Computed values

wurtzite GaN (P63mc), Ca on Ga's site next to S on N's site, charge +1, spin 1/2, about Cs symmetry, nucleus: Ca with 4 N at 2.18 to 2.53 Å and 1 S at 2.53 Å, part of the defect, 2.22 Å from the atom with the most spin | r2SCAN on HSE06 geometries | ⁴³Ca quadrupolar coupling constant CQ: 3.23 MHz | Voronoi atomic spin population ρ: 0.036 electrons